compound, system, method, remark, lowest-energy charge state over the entire In0.5Ga0.5As bandgap [e]
near-interface H_i at the In0.5Ga0.5As(110)/Al2O3 interface, "8.0 Å into the In0.5Ga0.5As from interface 2, the lower (110) face of In0.5Ga0.5As against Al2O3, bonded to 1 As at charge +1, bonded to 1 Ga at charge -1", HSE, one site in one model; shallow levels aren't counted, 1